First-principles data

CaAg2Zn2 (I4/mmm) by r²SCAN => B0 64 GPa
Ta4Ru5Al intermetallic (No. 123) by r²SCAN => B0 258 GPa
MoPd4Au intermetallic (No. 47) by r²SCAN => B0 201 GPa
MnTa2F12 (P-1) by r²SCAN+U+rVV10 => B0 22 GPa
Nb4SiC2P (No. 187) by r²SCAN => B0 225 GPa
YPdGe (yttrium palladium germanide) (No. 44) by r²SCAN => B0 108 GPa
Ba3Pt2Bi4 intermetallic (No. 12) by r²SCAN+rVV10 => B0 46 GPa
Ca6MnN5 (P63/mcm) by r²SCAN => B0 84 GPa
La2Au4AlGe3 (lanthanum gold aluminum germanide) (No. 115) by r²SCAN => B0 101 GPa
Mg3NbRh4 intermetallic (No. 139) by r²SCAN => B0 154 GPa
Fe4Rh3Pt2 intermetallic (No. 12) by r²SCAN => B0 216 GPa
C2H6KN4O4P (No. 43) by r²SCAN+rVV10 => B0 32 GPa
BaPdPtAl (R3m) by r²SCAN => B0 65 GPa
LaNi2Pt3 (P6/mmm) by r²SCAN => B0 171 GPa
K2SrNb6Cl18 (potassium strontium niobium chloride) (No. 148) by r²SCAN => B0 24 GPa
ordered SrTe0.8S0.2 (No. 139) by r²SCAN+rVV10 => B0 38 GPa